With HSE06, we obtain for a hafnium-on-zirconium substitution adjacent to a carbon-on-oxygen substitution in monoclinic zirconia (space group #14) (charge +3, spin 1/2, on the O site with 3 Zr at a mean 2.09 Å, about C1 symmetry, nucleus: O with 4 Zr at 2.10 to 2.32 Å, 4.22 Å from the atom with the most spin) a net p spin on the atom (in its PAW sphere) of 0.010 electrons.
With PBE0-D3(BJ)//ωB97X-D3(BJ), we obtain for the oxidative addition reaction RhCl(CO)2 + HF → RhHClF(CO)2 in the gas phase (remark: the same calculation in ωB97M-V missed its lab check on transition metals' reaction enthalpies) a reaction enthalpy at 298 K of 33.9 kJ/mol.
Calculations on purple plague (AuAl2) (space group #225) (CaF2-type, under pure shear stress on (001) along [110]) with r2SCAN yield a stiffness of the softest long-wavelength acoustic wave (at 7% shear strain) of 18.9 GPa and a stiffness of the softest long-wavelength acoustic wave (at 10.5% shear strain) of 13.0 GPa.
With HISS, we obtain for a near-interface V_O–H defect at Al2O3 on the cation-terminated In0.5Ga0.5As(001) surface (0.1 Å inside In0.5Ga0.5As from interface 1, the cation-terminated top In0.5Ga0.5As (001) surface capped by Al2O3) (remark: one site in one model; shallow levels aren't counted; the passivant doesn't stay bonded at the defect) a stable charge across the gap of In0.5Ga0.5As of 1 e.
With optB86b-vdW on r2SCAN geometries, we obtain for Mn migration by the vacancy mechanism in NbSi2 (space group P6222) (on Nb's site, paired with a vacancy of Nb, rich limits set by the pure elements or spontaneous vacancies, ignoring other compounds) (remark: the same calculation in r2SCAN missed its lab check; an upper bound; a lower path may be missing; diffusion in real samples may be far faster) an activation energy of diffusion with equilibrium vacancies (Nb-rich) of 8.08 eV and an activation energy of diffusion with equilibrium vacancies (Si-rich) of 6.48 eV.
With r2SCAN, we obtain for an O atom (bonded to 4 In; to 3 In without the defect; 3.82 Å from the defect) at interstitial H (charge +1; as a hydroxyl; nearest metals Ga at 2.3 Å, Ga at 2.6 Å, In at 2.7 Å, Zn at 3.2 Å and In at 3.2 Å) in In-Ga-Zn oxide (amorphous, 4:1:1 metal atomic ratio) (remark: not checked against measurements; a learned potential made the glass; without the cell's charged background, about 0.2 eV higher per unit of positive charge; with the core hole its sign may differ) an initial-state O 1s binding-energy shift (relative to its element's mean in the defect-free film) of -0.18 eV and an initial-state O 1s binding-energy shift (relative to the same atom without the defect) of 0.49 eV.
Calculations on the band of the antisymmetric deformation of CH3 bonded to three Mo (the higher in wavenumber of 2 such; one mode per cell) at the reacting site after the step OMe* → O* + CH3* (earlier: OMe is adsorbed alone) on uncovered (110) face of molybdenum (cell area 1.1 nm²) with rev-vdW-DF2 (remark: not checked against measurements; the product may have lower forms) yield an infrared intensity (per cell, field normal to the surface) of 0.0 km/mol.
Calculations on a Zn atom (bonded to 4 O at 1.90 to 2.10 Å) in a-Ga-Zn-O (cation ratio Ga:Zn = 1:1) (quenched, defect-free, sample ID 8) with LAK on r2SCAN geometries (remark: such values missed their lab check; a learned potential made the glass) yield a quadrupole coupling C_Q of ⁶⁷Zn of 23.3 MHz.
With rev-vdW-DF2, we obtain for an ordered monolayer of the carboxylic acid C12H24O2 (R-COOH → RCOO* + ½ H2, R = undecyl) on unfunctionalized RuAl(110) (Γ = 3.19 molecules nm⁻², 2/cell) (remark: not checked against measurements; r2SCAN+rVV10's magnetism here may be an artefact) a reaction energy per molecule (from the uncoated surface and the gas, negative if favourable) of -2.09 eV, a reaction energy per area (from the uncoated surface and the gas, negative if favourable) of -6.7 eV/nm² and a work function of the uncoated surface of 4.95 eV.
Calculations on the appearance of F⁺ from gaseous WF4(NH2) under electron impact (co-products: WF3(NH2) + 2 e⁻) with CCSD(T)//ωB97X-D3(BJ) (remark: not checked against measurements) yield a thermochemical threshold energy at 0 K of 22.51 eV.
With rev-vdW-DF2, we obtain for the band of the bend of SiH bonded to Ge and two Si (2 modes per cell) at the reacting site after the step SiH3CH3(g) → SiH2CH3* + H* (at two bonded surface atoms (bare Ge and bare Ge)) on Si(110) with adsorbed H covering the rest of the surface (cell area 1.3 nm²) (remark: the product may have lower forms) a harmonic wavenumber (intensity-weighted mean) of 612 cm-1.
Calculations on PH3 adsorbed on chlorinated α-Al2O3(0001), with 5.1 terminal Cl and 5.1 bridging OH per nm² (coverage 0.73 per nm², intact) with rev-vdW-DF2//r2SCAN+rVV10 (remark: not checked against measurements) yield an adsorption energy (negative if bound) of -0.37 eV.
With r2SCAN+rVV10, we obtain for the reaction Si-Si + H2 → Si-H + H-Si of one molecule with one Si-Si bond in amorphous Si44O66 (SiOₓ, x = 1.5) (at one 2.41 Å bond picked as typical, with the attacked Si bonded to 4 Si, and the leaving Si to 2 O and 2 Si at angles of 102°, 110° and 118° to the bond, before the molecule comes) (remark: the glass is a bond-switching model) a Bader charge of the attacked Si of 0.24 e and a Bader charge of the leaving Si of 1.77 e.
Calculations on the gas-phase ligand exchange Sb(N(CH3)2)3 + Zn(C2H5)2 → Sb(N(CH3)2)2(C2H5) + Zn(N(CH3)2)(C2H5) with PBE0-D3(BJ)//ωB97X-D3(BJ) (remark: not checked against measurements) yield an activation enthalpy at 298 K (from separated reactants, singlet path) of 37.6 kJ/mol.
With PBEsol, we obtain for the band of the Si-O stretch of OH bonded to Si (mixed with the motion of the slab's own bonds; the lower in wavenumber of 2 such; 3 modes per cell) on amorphous SiO2 with 4.1 OH per nm² (1.5 nm² cell) (remark: such values missed their lab check in r2SCAN+rVV10; one small patch, and a learned potential made the glass) a harmonic wavenumber (intensity-weighted mean) of 914 cm-1.
Calculations on an adsorbed Ti monomer at a type-B step (triangular microfacet) on Ru(0001) with transition-state theory on r2SCAN+rVV10 with PBEsol's prefactor (remark: this method missed its lab check on barriers; the program warned about an electronic state; the slab's magnetism may be an artefact) yield a rate per path of descending the step by a hop (25 °C) of 0.011 s⁻¹, a rate per path of descending the step by a hop (100 °C) of 8.6 s⁻¹, a rate per path of descending the step by a hop (250 °C) of 18000 s⁻¹ and a rate per path of descending the step by a hop (400 °C) of 1.3e+06 s⁻¹.
With r2SCAN molecular dynamics, we obtain for one impact of a neutral 25 eV H atom on ML WSe2 (incidence angle 0°, b = 0.51 Å from the topmost Se and b = 1.48 Å from W 1.7 Å below the top, T_slab = 0 K, depth below the uppermost host atom, negative above) (remark: the pseudopotentials make the closest collision's repulsion too low; one trajectory, not a mean) a distance from the projectile to its nearest atom (at 6.2 fs) of 1.47 Å, a distance from the projectile to its nearest atom (at 7.4 fs) of 0.78 Å, a distance from the projectile to its nearest atom (at 7.7 fs) of 0.74 Å, a distance from the projectile to its nearest atom (at 8.9 fs) of 1.30 Å, a distance from the projectile to its nearest atom (at 10.8 fs) of 1.75 Å and a distance from the projectile to its nearest atom (at 13.6 fs) of 2.41 Å.
With r2SCAN-D4/SMD//B3LYP-D4, we obtain for the wet-etch step in which aqueous OH⁻ breaks the Si-Ge bond of the SiGe cluster model SiH2(GeH3)-GeH3 (explicit solvation by 2 further H2O, 1 mol dm⁻³ etchant, by an associative mechanism) (remark: this method missed its lab check) a Gibbs energy of the reactant complex relative to the separated reactants (25 °C) of 27.0 kJ/mol, a Gibbs energy of the first transition state relative to the separated reactants (Si-O forms, 25 °C) of 42.2 kJ/mol, a Gibbs energy of the first intermediate relative to the separated reactants (adduct, 25 °C) of 13.1 kJ/mol, a Gibbs energy of the second transition state relative to the separated reactants (Si-Ge breaks, 25 °C) of 34.8 kJ/mol, a Gibbs energy of the second intermediate relative to the separated reactants (with the bond broken and a new group on the center, 25 °C) of 2.2 kJ/mol and a Gibbs energy of the third transition state relative to the separated reactants (H transfer, 25 °C) of 0.3 kJ/mol.
Calculations on a calcium-on-gallium substitution in Al7 Ga1 N8 (space group #8) (chemically ordered alloy) with HSE06 (remark: a lower state may be missing; not checked against measurements) yield a zero phonon line (electron capture at charge 0) of 4.21 eV, a relaxation energy (electron capture at charge 0) of 0.80 eV, a mean phonon energy (electron capture at charge 0) of 74 meV, a lower bound on the Huang Rhys factor (electron capture at charge 0) of 10.9, a classical barrier to nonradiative capture (electron capture at charge 0) of 3.61 eV and an emission peak if radiative (electron capture at charge 0) of 3.40 eV.
With PBEsol, we obtain for the band of the O-H stretch of hydrogen-bonded OH bonded to Ga and In (one mode per cell) at the reacting site after the step O-H* + O-SiH2(NEt2)* → (O)2SiH2* + HNEt2 (earlier: SiH2(NEt2)2 binds at O-H and loses NEt2 as HNEt2) on amorphous InGaZnO4 with 6.9 OH per nm² (1.2 nm² cell) (remark: not checked against measurements; one small patch, and a learned potential made the glass; the product may have lower forms) an infrared intensity (per cell, field normal to the surface) of 12 km/mol.
Calculations on the reaction Al(CH3CH(CH2)CH3)3Cl* + TiCpCl2* → Al(CH3CH(CH2)CH3)2Cl* + Ti(CH3CH(CH2)CH3)CpCl2* on Al-terminated Al3Ti(110) with harmonic transition-state theory on r2SCAN+rVV10//rev-vdW-DF2 (remark: the same calculation in rev-vdW-DF2 missed its lab check on barriers; an adsorbate's ring lies on the surface, and has nearly left its metal; may include the slab's own magnetism; further bonds break past the saddle) yield a log10 of the backward rate constant in s⁻¹ (300 °C, per site at unit coverages) of -0.3.
Calculations on the reaction HfBr* + F* + HBr(g) → HfBr2* + HF(g) at a top Hf atom (originally bonded to 6 F; already out on the surface, 6.3 Å from its lattice site) on fluorinated monoclinic HfO2(-111) surface at a F coverage of 18.3 nm⁻² (restructured surface, 1.31 nm² supercell) with RPBE//r2SCAN+rVV10 (remark: not checked against measurements; the surface has many rebuilt forms, and lower ones may exist; the surface is metastable, as it has a lower form) yield a reaction energy of the ligand's uptake of 0.40 eV.
Calculations on a 3-atom Pd nanocluster on the (0001) face of 4H-SiC, with one hydrogen atom bound to each outermost silicon atom (putative ground state, reactive adsorption included) with r2SCAN+rVV10 (remark: it reacts with the surface, and a lower structure may well be missing) yield a shortest Pd-Pd distance within the cluster of 2.70 Å, a shortest distance to a surface H atom of 1.76 Å, a net Bader charge on the cluster of -0.27 e, a net Hirshfeld spin moment on the cluster of 0.0 μB and an adhesion energy against the free cluster frozen in this shape (positive if bound) of 6.29 eV.
Calculations on the gas-phase insertion RuF5 + SiF2 → Ru(SiF3)F4 with collision theory for hard spheres 5 Å across (remark: not checked against measurements; no saddle was found, and the real rate may be far lower; may be far slower at low pressure) yield a log10 of an upper bound on the rate constant in cm³ molecule⁻¹ s⁻¹ (100 °C, high-pressure limit) of -9.5, a log10 of an upper bound on the rate constant in cm³ molecule⁻¹ s⁻¹ (200 °C, high-pressure limit) of -9.5, a log10 of an upper bound on the rate constant in cm³ molecule⁻¹ s⁻¹ (300 °C, high-pressure limit) of -9.4 and a log10 of an upper bound on the rate constant in cm³ molecule⁻¹ s⁻¹ (400 °C, high-pressure limit) of -9.4.